NiSe$_{2}$ [P6$_{3}$mc] was studied in PBEsol+DMFT, where its highest long-lived on-site d-electron moment in the paramagnetic (PM) phase equals 0.063 Bohr magnetons, its maximum short-time (τ = 0) d-shell moment equals 1.002 Bohr magnetons and its quasiparticle mass enhancement equals 1.101. B2 RuNb [Pm-3m] was studied in PBEsol+DMFT, where its highest long-lived on-site d-electron moment in the paramagnetic (PM) phase equals 0.246 Bohr magnetons, its maximum short-time (τ = 0) d-shell moment equals 1.730 Bohr magnetons and its quasiparticle mass enhancement equals 1.238. B20 FeSi was studied in PBEsol+DMFT, where its highest long-lived on-site d-electron moment in the paramagnetic (PM) phase equals 0.269 Bohr magnetons and its maximum short-time (τ = 0) d-shell moment equals 1.609 Bohr magnetons. Fe$_{3}$Se$_{4}$ [P6$_{3}$/m] was studied in PBEsol+DMFT, where its highest long-lived on-site d-electron moment in the paramagnetic (PM) phase equals 1.141 Bohr magnetons, its maximum short-time (τ = 0) d-shell moment equals 2.036 Bohr magnetons and its quasiparticle mass enhancement equals 2.526. Within PBEsol+DMFT, Ti6CSb [R-3] is found to have a highest long-lived on-site d-electron moment in the paramagnetic (PM) phase of 0.121 Bohr magnetons, a maximum short-time (τ = 0) d-shell moment of 1.639 Bohr magnetons and a quasiparticle mass enhancement of 1.203. Ni$_{7}$Ge [P-6m2] was studied in PBEsol+DMFT, where its highest long-lived on-site d-electron moment in the paramagnetic (PM) phase equals 0.300 Bohr magnetons, its maximum short-time (τ = 0) d-shell moment equals 1.036 Bohr magnetons and its quasiparticle mass enhancement equals 1.957. VTa$_{2}$O$_{6}$ [P4$_{2}$/mnm] ((001) biaxial strain, ε = +1%) was studied in PBEsol+DMFT (remark: not the ground state), where its highest long-lived on-site d-electron moment in the paramagnetic (PM) phase equals 2.894 Bohr magnetons and its maximum short-time (τ = 0) d-shell moment equals 2.994 Bohr magnetons. Ga$_{2}$Rh$_{4}$CrAl [P4/mmm] (P = 12 GPa) was studied in PBEsol+DMFT, where its highest long-lived on-site d-electron moment in the paramagnetic (PM) phase equals 3.341 Bohr magnetons and its maximum short-time (τ = 0) d-shell moment equals 3.590 Bohr magnetons. Al$_{2}$Cr$_{4}$SiC [P-6m2] (P = 6 GPa) was studied in PBEsol+DMFT, where its highest long-lived on-site d-electron moment in the paramagnetic (PM) phase equals 0.963 Bohr magnetons, its maximum short-time (τ = 0) d-shell moment equals 2.220 Bohr magnetons and its quasiparticle mass enhancement equals 1.716. CuPrO$_{3}$ [R-3c] (shear strain of +3.38% between the [11-20] and [0001] directions) was studied in PBEsol+DMFT, where its highest long-lived on-site d-electron moment in the paramagnetic (PM) phase equals 0.129 Bohr magnetons, its maximum short-time (τ = 0) d-shell moment equals 0.941 Bohr magnetons and its quasiparticle mass enhancement equals 1.344. Ni$_{5}$PtFeMn [Amm2] (keeping the MnFeCoNi$_{5}$ lattice) was studied in PBEsol+DMFT, where its highest long-lived on-site d-electron moment in the paramagnetic (PM) phase equals 3.428 Bohr magnetons and its maximum short-time (τ = 0) d-shell moment equals 3.615 Bohr magnetons. GaRu$_{4}$ [I4/m] was studied in PBEsol+DMFT, where its highest long-lived on-site d-electron moment in the paramagnetic (PM) phase equals 0.187 Bohr magnetons, its maximum short-time (τ = 0) d-shell moment equals 1.578 Bohr magnetons and its quasiparticle mass enhancement equals 1.255. FeRh$_{8}$ [I4/mmm] (P = 4 GPa) was studied in PBEsol+DMFT, where its highest long-lived on-site d-electron moment in the paramagnetic (PM) phase equals 2.060 Bohr magnetons, its maximum short-time (τ = 0) d-shell moment equals 2.600 Bohr magnetons and its quasiparticle mass enhancement equals 2.085. Within PBEsol+DMFT, C11b Cr2Al [I4/mmm] (-2% uniaxial strain along [100]) is found to have a highest long-lived on-site d-electron moment in the paramagnetic (PM) phase of 0.260 Bohr magnetons, a maximum short-time (τ = 0) d-shell moment of 1.941 Bohr magnetons and a quasiparticle mass enhancement of 1.321. PdNb2Se6 [C2/m] was studied in PBEsol+DMFT, where its highest long-lived on-site d-electron moment in the paramagnetic (PM) phase equals 0.040 Bohr magnetons, its maximum short-time (τ = 0) d-shell moment equals 1.673 Bohr magnetons and its quasiparticle mass enhancement equals 1.075. Sn$_{3}$VS$_{7}$Se [P3m1] ((0001) biaxial strain, ε = -3%) was studied in PBEsol+DMFT, where its highest long-lived on-site d-electron moment in the paramagnetic (PM) phase equals 1.095 Bohr magnetons, its maximum short-time (τ = 0) d-shell moment equals 1.969 Bohr magnetons and its quasiparticle mass enhancement equals 2.007.